Simulation summary

2D heterostructure ZrSe<sub>2</sub>/HgI<sub>2</sub> by HSE06 with r2SCAN's spin-orbit shift -> calculated lower sheet's gap 2.56 eV, calculated upper sheet's gap 1.08 eV
2D heterostructure Mo<sub>x</sub>W<sub>1−x</sub>Te<sub>2</sub> (x = 0.75)/In2Se3-oct by HSE06 with r2SCAN's spin-orbit shift (remark: unreliable, as it has next to no gap) -> calculated lower sheet's gap 1.50 eV, calculated upper sheet's gap 1.33 eV
2D heterostructure CaFI/WSTe by HSE06 with r2SCAN's spin-orbit shift -> calculated lower sheet's gap 1.65 eV, calculated upper sheet's gap 5.25 eV
2D heterostructure MoTe<sub>2</sub>/Mo<sub>x</sub>W<sub>1−x</sub>S<sub>2</sub> (x = 0.75) by HSE06 with r2SCAN's spin-orbit shift -> calculated lower sheet's gap 2.06 eV, calculated upper sheet's gap 1.37 eV
MoSSe on InSe by HSE06 with r2SCAN's spin-orbit shift -> calculated lower sheet's gap 2.39 eV, calculated upper sheet's gap 1.94 eV
2D heterostructure In2Se3-oct/PbFI by HSE06 with r2SCAN's spin-orbit shift -> calculated lower sheet's gap 2.77 eV, calculated upper sheet's gap 1.50 eV
2D heterostructure MgCl<sub>2</sub>/ZrNI by HSE06 with r2SCAN's spin-orbit shift -> calculated lower sheet's gap 1.17 eV, calculated upper sheet's gap 7.44 eV
2D heterostructure BiClTe/MgAl<sub>2</sub>Se<sub>4</sub> by HSE06 with r2SCAN's spin-orbit shift -> calculated lower sheet's gap 2.10 eV, calculated upper sheet's gap 1.54 eV